Sr23MgHf4O32 (Amm2, no. 38)
functional: r²SCAN0
density: 5.33 g/cm³
energy above competing phases: 51 meV/atom

Fe6Si2B (P-62m, no. 189)
functional: r2SCAN
density: 6.94 g/cm³
energy above competing phases: -21 meV/atom
cohesive energy: 5.10 eV/atom
states at Fermi level: 0.36 per eV per atom

CuZnAuSnS4 (I-4)
functional: r²SCAN+rVV10
density: 5.71 g/cm³
energy above competing phases: 93 meV/atom
cohesive energy: 3.61 eV/atom

SrMg16Al12 (I-43m, no. 217)
functional: r2SCAN
density: 2.27 g/cm³
energy above competing phases: 19 meV/atom
cohesive energy: 2.53 eV/atom
states at Fermi level: 0.34 per eV per atom

VTe7S8O32 (P1, no. 1)
functional: r2SCAN
density: 3.99 g/cm³
energy above competing phases: 116 meV/atom
cohesive energy: 3.95 eV/atom

CdSiAsP (Cc)
functional: r²SCAN+rVV10
density: 4.59 g/cm³
energy above competing phases: 3 meV/atom
cohesive energy: 3.42 eV/atom

Sr2Sc2(B2O5)(BO3)2 (P-1)
functional: r²SCAN+rVV10
density: 3.69 g/cm³
energy above competing phases: 10 meV/atom
cohesive energy: 6.84 eV/atom

Sr2Pb(AsO4)2 (R-3m)
functional: PBEsol
density: 6.08 g/cm³
energy above competing phases: 4 meV/atom

α-quartz SiO2 (P3221, no. 154)
functional: r2SCAN
density: 2.63 g/cm³
energy above competing phases: -390 meV/atom
cohesive energy: 6.47 eV/atom
lab value: density = 2.65 g/cm³ (α-quartz (low quartz)), cohesive energy = 1851 kJ/mol (quartz, 0 K)

MnMo2Se4 (C2/m, no. 12)
functional: r²SCAN+rVV10
density: 6.87 g/cm³
energy above competing phases: 78 meV/atom
cohesive energy: 4.41 eV/atom

Sr2Cu3 (Cmce, no. 64), ISPIN = 1
functional: r2SCAN
density: 5.38 g/cm³
cohesive energy: 3.04 eV/atom
states at Fermi level: 0.609 per eV per atom

Ti3Ga2C2 (P-3m1)
functional: r2SCAN
density: 5.39 g/cm³
energy above competing phases: 26 meV/atom
cohesive energy: 5.76 eV/atom
states at Fermi level: 0.38 per eV per atom

RbPtAs (Cmcm, no. 63)
functional: r2SCAN
density: 8.14 g/cm³
energy above competing phases: 133 meV/atom
cohesive energy: 3.59 eV/atom
states at Fermi level: 0.34 per eV per atom

BaSnO2 (Pmmn, no. 59)
functional: r²SCAN+rVV10
density: 5.04 g/cm³
energy above competing phases: 226 meV/atom
cohesive energy: 4.98 eV/atom

ScSbTe3 (P21/m, no. 11)
functional: r²SCAN+rVV10
density: 5.64 g/cm³
energy above competing phases: 15 meV/atom
cohesive energy: 3.67 eV/atom

Mg7RhMo16O32 (I-42m)
functional: r²SCAN+U
density: 5.65 g/cm³